According to HSEsol, Zn3CuBS5 [P1, no. 1] has a magnetic moment per atom of 0.00 Bohr magnetons per atom.